| Formula | Space group | Theory | V/N [A^3/atom] |
|---|---|---|---|
| CoNiCu | No. 156 | vdW-DF2 | 12.0 |